PBE0@PBE predicts that ordered LiTa₀.₅Nb₀.₅O₃ in R-3, no. 148 has a computed minimum vertical band gap of 5.586 eV. PBEsol predicts that ordered Cd₀.₅Zn₀.₅Ga₂O₄ in F-43m, no. 216 ([110] axis strained uniaxially by -2.4%) has a calculated density of 6.371 g/cm³, an avg. NN distance r_NN of 1.994 Å, a minimum first-shell coordination distance d_min of Ga of 1.968 Å, a longest center-to-vertex distance in the Ga coordination polyhedron of 2.054 Å and an average transverse strain of 0.794 %. r2SCAN predicts that ordered Ta₀.₅Nb₀.₅As₀.₅P₀.₅ in Cm, no. 8 ([010] axis strained uniaxially by +2.4%) has an atomic volume of 16.8 Å³/atom. PBEsol gives Ni₃Cu₂Al₅ in P4/mmm, no. 123 (remark: doubtful: the k-mesh, or the interpolation on it, may be too coarse) a density of states N(E) averaged over approximately E_F ± 0.2 eV of 0.264 states/eV per atom. PBEsol predicts that Ag₂S in Cmcm, no. 63 (initial space group Cmcm) has a heat of formation of -0.04 eV/atom. Measurements on Ag2S (P21/c) find a formation enthalpy of -32.6 kJ/mol. HSE06 predicts that Sn₄ZnS₅ in I4/mmm, no. 139 (P = 1.5 GPa) has a computed energy gap of 0.33 eV. HSE06@PBE gives ordered MgS₀.₅Te₀.₅ in P4/mmm, no. 123 (P = 8 GPa) a computed energy gap of 1.84 eV. MACE-MPA-0 (machine-learned potential) gives KLaSnRuO6 in F-43m (remark: without LO-TO splitting) an ω_max(Γ) of 763 1/cm. PET-OMat-S+D3(BJ) (machine-learned potential) gives BiSbSe3 in C2/m a shear modulus (VRH average) of 19.70 GPa and an E_VRH of 50.39 GPa. PBE gives Tb₂Fe₉Ni₃As₇ in P-6, no. 174 an atomic volume of 13.7 Å³/atom. PBEsol gives ordered Al₀.₅Ga₀.₅CuO₂ in P-3m1, no. 164 an ε_s of 10.0. optB88-vdW predicts that NbWSSe3 in P3m1 has a heat of formation of -0.79 eV/atom.